1. BaIr2P2 (I4/mmm), (101) surface, 7.5 Å film: PET-OMAD-S (machine-learned potential) specific surface energy 1.02 J m-2
2. ordered AlP0.75As0.25 (R3m), (11-20) surface, film 3.9 angstroms in thickness: LDA (remark: doubtful: it includes the strain energy of another functional's geometry) specific surface energy 0.86 J m-2
3. Pt3Hg (Pm-3m), (111) surface, film 6.9 angstroms in thickness: r2SCAN specific surface energy 1.15 J m-2
4. TaVN2 (P-6m2), (11-20) surface, film 7.2 angstroms in thickness: PBEsol (remark: doubtful: it includes the strain energy of another functional's geometry) specific surface energy 3.42 J m-2
5. PtNiAl3 (P3m1), (11-20) surface, film 6.2 angstroms in thickness: WC (remark: doubtful: it includes the strain energy of another functional's geometry) specific surface energy 1.81 J m-2
6. Co (Fm-3m), (111) surface, 4.0 Å film: EAM (force field) specific surface energy 3.06 J m-2; vs experimental value: Co (Fm-3m): mean surface energy = 2.282 J/m² (high temperature, near melting point)
7. B2 RbBr, (110) surface, film 14.4 angstroms in thickness: PET-OMat-S+D3(BJ) (machine-learned potential) specific surface energy 0.26 J m-2
8. D022 VPt3 (I4/mmm), (100) surface, film 7.7 angstroms in thickness: MEAM (force field) specific surface energy 2.59 J m-2
9. alpha-cristobalite SiO2 (P43212), (001) surface, 8.8 Å film: LDA (remark: doubtful: it includes the strain energy of another functional's geometry) specific surface energy 2.20 J m-2; vs experimental value: SiO2 (amorphous): mean surface energy = 0.26 J/m² (296 K, total surface energy, anhydrous, heat of solution)
10. NiAs-type SnCu (P6_3/mmc), (10-10) surface, film 7.1 angstroms in thickness: PBEsol specific surface energy 1.00 J m-2
11. Ti3O5 (Cmcm), (001) surface, film 5.0 angstroms in thickness: MACE-MPA-0 (machine-learned potential) specific surface energy 0.98 J m-2
12. Rh, (110) surface, film 10.7 angstroms in thickness: PBE (remark: doubtful: it includes the strain energy of another functional's geometry) specific surface energy 2.51 J m-2
13. Al2CO (P-6m2), (11-20) surface, 8.7 Å film: MACE-MPA-0 (machine-learned potential) specific surface energy 1.28 J m-2
14. Zr3C2N (P6_322), (10-10) surface, film 14.6 angstroms in thickness: r2SCAN+SOC (remark: doubtful: it includes the strain energy of another functional's geometry) specific surface energy 2.86 J m-2
15. Heusler Co2MnSi (Fm-3m), (110) surface, 5.9 Å film: LDA (remark: doubtful: it includes the strain energy of another functional's geometry) specific surface energy 2.68 J m-2
16. body-centered cubic Au, (110) surface, film 6.9 angstroms in thickness: PW91 (remark: doubtful: it includes the strain energy of another functional's geometry) specific surface energy 0.67 J m-2; vs experimental value: Au (Fm-3m): mean surface energy = 1.4 J/m² (solid-vapor)
17. TiPdSi2 (Pmn21), (100) surface, 7.8 Å film: optB88-vdW (remark: doubtful: it includes the strain energy of another functional's geometry) specific surface energy 1.24 J m-2
18. L12 CuNi3, (111) surface, film 4.0 angstroms in thickness: PBEsol specific surface energy 2.12 J m-2
19. 2H-AlP, (10-10) surface, film 13.5 angstroms in thickness: PBE specific surface energy 0.79 J m-2
20. CrB-type CaSi, (001) surface, film 3.9 angstroms in thickness: PBE (remark: doubtful: it includes the strain energy of another functional's geometry) specific surface energy 0.85 J m-2
21. zinc blende BP, (110) surface, film 6.4 angstroms in thickness: PBE+D3(BJ) (remark: doubtful: it includes the strain energy of another functional's geometry) specific surface energy 2.42 J m-2
22. Zr2N (P4_2/mnm), (001) surface, film 6.5 angstroms in thickness: PBEsol specific surface energy 2.44 J m-2
23. Ti2GeSi3 (C2), (100) surface, 8.5 Å film: PBE specific surface energy 1.66 J m-2
24. GeNiSi (F-43m), (110) surface, film 9.8 angstroms in thickness: LDA (remark: doubtful: it includes the strain energy of another functional's geometry) specific surface energy 1.27 J m-2
25. beta-Sn3N4, (0001) surface, film 8.7 angstroms in thickness: PET-OMAD-S (machine-learned potential) specific surface energy 1.67 J m-2
26. zinc blende BN, (110) surface, film 5.1 angstroms in thickness: PBEsol specific surface energy 3.10 J m-2
27. ordered In0.4Ga0.2Al0.4Sb (Imm2), (100) surface, film 4.5 angstroms in thickness: PET-MAD-S 1.6+D3(BJ) (machine-learned potential) specific surface energy 0.57 J m-2
28. Co2AgCu (P4mm), (110) surface, film 7.6 angstroms in thickness: PBE specific surface energy 1.46 J m-2
29. TiTe2 (Fd-3m), (001) surface, film 10.8 angstroms in thickness: PBE (remark: doubtful: it includes the strain energy of another functional's geometry) specific surface energy 0.33 J m-2
30. YScIn2N4 (C2/m), (010) surface, film 8.4 angstroms in thickness: PBE specific surface energy 1.89 J m-2
31. WMoSi4 (C2/m), (100) surface, 11.7 Å film: PBEsol specific surface energy 2.73 J m-2
32. ordered Sc0.25In0.5Al0.25N (Cm), (010) surface, film 8.5 angstroms in thickness: PBE (remark: doubtful: it includes the strain energy of another functional's geometry) specific surface energy 1.38 J m-2